formula  space group  case  method  remark  result  expt.
Ir2P  Fm-3m  Co substituting for Ir, 1 in 16  DFT (PBE)  -  electronic density of states near the Fermi level (within about 0.4 eV) 0.373 states/eV per atom  -
trigonal Ta2NbCN2  P3m1, no. 156  -  SCAN  -  electronic density of states near the Fermi level (within about 0.4 eV) 0.373 states/eV per atom  -
AlSb  -  neutral antimony vacancy in a sheet, 36-atom cell  WC  -  electronic density of states near the Fermi level (within about 0.4 eV) 0.449 states/eV per atom  -
TlIn3SbBi3  Amm2  Zn substituting for In (4-fold site), 16.7% Zn  DFT (PBE)  -  electronic density of states near the Fermi level (within about 0.4 eV) 0.436 states/eV per atom  -
Ba  Im-3m  -  DFT (r2SCAN)  -  electronic density of states near the Fermi level (within about 0.4 eV) 1.413 states/eV per atom; G_H 6.06 GPa; isotropic Young's modulus in the Voigt–Reuss–Hill (VRH) scheme 14.68 GPa; elastic constant C11 12.79 GPa; elastic constant C12 6.35 GPa; elastic constant C44 9.23 GPa  shear modulus 4.9 GPa (bcc), Young's modulus 12.8 GPa (bcc, 300 K, annealed), C11 12.6 GPa (single crystal), C12 8 GPa (single crystal), C44 9.5 GPa (single crystal)
NbW2MoSe8  Pmm2  Te substituting for Se (next to 2 Mo and 1 W), 1 in 16  DFT (PBE)  doubtful  electronic density of states near the Fermi level (within about 0.4 eV) 0.275 states/eV per atom  -
Si2CGe  P3m1  -  DFT-LDA  -  electronic density of states near the Fermi level (within about 0.4 eV) 0.177 states/eV per atom  -
orthorhombic Mo4IrPt3  Pmm2, no. 25  tantalum substitutional on molybdenum (site 4 of 4), 25% Ta  DFT (PBE)  doubtful: the average over energy may be far from the value at the Fermi level itself, and can even change the other way  electronic density of states near the Fermi level (within about 0.4 eV) 0.641 states/eV per atom  -
D022 VAl3  I4/mmm  Ta substituting for V, 11.1% Ta  DFT (PBEsol)  -  electronic density of states near the Fermi level (within about 0.4 eV) 0.279 states/eV per atom  -
HfMoN2  P3  neutral Mo vacancy (3-fold site), 36-atom cell  vdW-DF  -  electronic density of states near the Fermi level (within about 0.4 eV) 0.287 states/eV per atom  -
orthorhombic Ti3MoSi4  Pmmm, no. 47  neutral molybdenum antisite on the titanium site (site 3 of 3), under -1.5% of biaxial strain in the (010) plane (on the ordered crystal's own axes), 32-atom cell  DFT (PBEsol)  -  electronic density of states near the Fermi level (within about 0.4 eV) 0.631 states/eV per atom  -
cubic ThSc3As4  Pm-3m, no. 221  tantalum substitutional on thorium, 1 in 4  TPSS  -  electronic density of states near the Fermi level (within about 0.4 eV) 0.292 states/eV per atom  -
tetragonal Co2ZrSi2  I4/mmm, no. 139  -  revPBE  -  electronic density of states near the Fermi level (within about 0.4 eV) 0.569 states/eV per atom  -
Si4Ge3Sn  P3m1  neutral Ge vacancy (site 2 of 3), 32-atom cell  DFT (r2SCAN)  -  electronic density of states near the Fermi level (within about 0.4 eV) 0.116 states/eV per atom  -
Cu2Sb-type MnAlGe  P4/nmm, no. 129  silicon substitutional on germanium, 25% Si  DFT (PBEsol)  -  electronic density of states near the Fermi level (within about 0.4 eV) 0.553 states/eV per atom; spin polarization near the Fermi level -40.88 %; net magnetic moment of the simulation cell (spin only) 6.583 μB; maximum spin magnetic moment on a single atom 1.627 μB  -
orthorhombic W2TiMoSe8  Pmm2, no. 25  -  GFN1-xTB (tight binding)  doubtful: it relaxed to a cell whose proportions differ from the given one's by over 8%  electronic density of states near the Fermi level (within about 0.4 eV) 0.405 states/eV per atom; highest zone-center phonon frequency of the computed cell 302.4 1/cm; E_mix (ref. WMoSe4 and WTiSe4, both Pmma) 5.415 meV per atom  -
NbSe2  -  sheet, under +2.4% of biaxial strain in its plane  optB88-vdW  doubtful  electronic density of states near the Fermi level (within about 0.4 eV) 0.728 states/eV per atom  -
rhombohedral ordered Sn0.25Ge0.75  R3m, no. 160  silicon substitutional on germanium (next to 4 Ge), under +0.5% of biaxial strain in the (0001) plane ({111} on the underlying cubic axes), 1 in 21  DFT-LDA  -  electronic density of states near the Fermi level (within about 0.4 eV) 0.090 states/eV per atom  -
tetragonal TiVO4  P-421m, no. 113  bismuth substitutional on vanadium, 1 in 4  WC  -  electronic density of states near the Fermi level (within about 0.4 eV) 0.275 states/eV per atom; spin polarization near the Fermi level 76.40 %; net magnetic moment of the simulation cell (spin only) 2 μB; maximum spin magnetic moment on a single atom 0.909 μB  -
Ir3Ge7-type Mo3Sb7  -  cadmium substitutional on antimony (7-fold site), 7.14% Cd  DFT (PBE)  doubtful: the average over energy may be far from the value at the Fermi level itself, and can even change the other way  electronic density of states near the Fermi level (within about 0.4 eV) 0.648 states/eV per atom  -
hexagonal La5Sn3Cl  P63/mcm, no. 193  -  DFT (r2SCAN)  -  electronic density of states near the Fermi level (within about 0.4 eV) 0.730 states/eV per atom  -
SnGe2  P-3m1  neutral Sn vacancy, 24-atom cell  DFT (PBEsol)  -  electronic density of states near the Fermi level (within about 0.4 eV) 0.340 states/eV per atom  -
trigonal Au2CuSn3  P-3m1, no. 164  arsenic substitutional on tin (site 1 of 3), 1 in 18  DFT (PBEsol)  -  electronic density of states near the Fermi level (within about 0.4 eV) 0.342 states/eV per atom  -
rhombohedral NiSi2  R-3m, no. 166  under -2% of biaxial strain in the (111) plane  DFT (PBE)  -  electronic density of states near the Fermi level (within about 0.4 eV) 0.298 states/eV per atom  -
NiAs-type CrTe  -  bromine substitutional on tellurium, 5.56% Br  DFT (r2SCAN)  -  electronic density of states near the Fermi level (within about 0.4 eV) 0.408 states/eV per atom; spin polarization near the Fermi level 98.28 %; net magnetic moment of the simulation cell (spin only) 73 μB; maximum spin magnetic moment on a single atom 3.918 μB  -
orthorhombic ZrTi2V2N5  Immm, no. 71  -  AM05  -  electronic density of states near the Fermi level (within about 0.4 eV) 0.578 states/eV per atom  -
cubic Nb6PbSn  Pm-3, no. 200  magnesium substitutional on tin, 1 in 4  DFT (PBE)  doubtful: the average over energy may be far from the value at the Fermi level itself, and can even change the other way  electronic density of states near the Fermi level (within about 0.4 eV) 1.135 states/eV per atom  -
Co4GeSi3  Amm2  -  LAK  -  electronic density of states near the Fermi level (within about 0.4 eV) 0.466 states/eV per atom; spin polarization near the Fermi level -39.17 %; maximum spin magnetic moment on a single atom 0.824 μB  -
rhombohedral Hf6NbN7  R-3m, no. 166  oxygen substitutional on nitrogen (site 2 of 4), 14.3% O  AM05  doubtful: the average over energy may be far from the value at the Fermi level itself, and can even change the other way  electronic density of states near the Fermi level (within about 0.4 eV) 0.335 states/eV per atom  -
C15 ZrW2  -  -  DFT (r2SCAN)  -  electronic density of states near the Fermi level (within about 0.4 eV) 0.441 states/eV per atom  -
orthorhombic LiZnSb  Pmmn, no. 59  under +0.5% of biaxial strain in the (100) plane  DFT (PBE)  -  electronic density of states near the Fermi level (within about 0.4 eV) 0.102 states/eV per atom  -
trigonal TiTaAlC  P-3m1, no. 164  neutral tantalum vacancy, 32-atom cell  DFT (PBEsol)  -  electronic density of states near the Fermi level (within about 0.4 eV) 0.380 states/eV per atom  -